At the PET-OMat-S (machine-learned potential) level, silicon on the tin site (11-fold site) in Rh3 Sc2 Sn2 in R3m (1/8 substitution) shows a substitution energy of 0.2 eV.
According to PET-OMat-S (machine-learned potential), arsenic on the tellurium site (6-fold site) in Cs1 Te3 Y1 Zn1 in Cmcm (1/18 substitution) has a substitution energy of 1.4 eV.
At the r2SCAN+D3(BJ)-ATM level, S substituting for P in In3P2O8 in I-43d (1 in 8) shows a substitution energy of 6.0 eV.
At the HSE06 level, magnesium on the platinum site in Pt3 V1 in Pm3̄m (1/24 substitution) shows a substitution energy of -0.7 eV.
According to SevenNet-0 (machine-learned potential), calcium on the barium site in Ba2 La1 Nb1 O6 in C2/m (1/6 substitution) has a substitution energy of 0.3 eV.
According to r2SCAN, lead on the antimony site (6-fold site) in La1 O12 Sb5 in R3̄m (1/10 substitution) (remark: doubtful) has a substitution energy of 4.3 eV.
At the PBEsol level, phosphorus on the nitrogen site (next to 6 Sc) in N4 Sc3 Zr1 in Pm3̄m (1/16 substitution) shows a substitution energy of 3.2 eV.
At the WC level, tantalum on the titanium site in Al7 Ti1 in P2/m (1/4 substitution) (remark: doubtful: it includes the strain energy of another functional's geometry) shows a substitution energy of 0.5 eV.